compound & system & theory & remark & result \\
\hline
H-transfer step from adsorbed CH$_3$C(O)CHC(CH$_2$)O to the Rh(111) surface, CH$_3$C(O)CHC(CH$_2$)O* → CH$_2$C(O)CHC(CH$_2$)O* + H* & - & rev-vdW-DF2 & this method missed its lab check & E$_{TS}$ − E$_{IS}$, with the adsorbed reactant as initial state 0.26 eV \\
Pca2₁ HfO$_2$ with 3.12% Ca on cation sites, compensated by vacancies on 1.56% of O sites & clamped to the polar phase's (111) plane at -1% biaxial strain, in its own lowest orientation, one quasi-random Hf31CaO63 cell & GGA-PBEsol & not checked against measurements & total energy difference with respect to the Pca2_1 ferroelectric film 0.0 meV per formula unit \\